Simulation summary

With r²SCAN+SOC, we obtain for Y2BiO2 (I4/mmm) (+3% uniaxial strain along [100]) a density of states within about 0.2 eV of the Fermi energy of 0.131 states/eV per atom and a uniaxial stress (+ tensile, − compressive) of 2.376 GPa.
With r²SCAN+D4, we obtain for Al$_{7}$GaC$_{2}$O$_{8}$ (No. 8) a m$_{e}$* of 0.39 m0.